DFT results

Formula  Functional  Remark  Standard deviation over sites of the effective correlation energy U [eV]
O-site N dopant in amorphous InGaZnO (In/Ga/Zn = 2/1/3)  HSE06 (relaxed in HSE06)  a learned potential made the glass; not checked against measurements, and a related check on crystals missed  0.31
interstitial O in amorphous In-Ga oxide (In:Ga = 2:1)  HSE06 (relaxed in HSE06)  a learned potential made the glass; not checked against measurements, and a related check on crystals missed  0.35
O-site N dopant in amorphous InGaZnO (In/Ga/Zn = 2/1/1)  r2SCAN meta-GGA  a learned potential made the glass; not checked against measurements, and a related check on crystals missed; a single hole may be bound too weakly  0.52
amorphous indium zinc oxide (1:1 In:Zn) with one O replaced by N  HISS  a learned potential made the glass; not checked against measurements, and a related check on crystals missed; a single hole may be bound too weakly  0.72